First-principles data

- InAlSb2 in P-4m2: PBEsol bulk modulus 48 GPa
- PdAuSn8 in C222: PET-OMAD-S (machine-learned potential) bulk modulus 61 GPa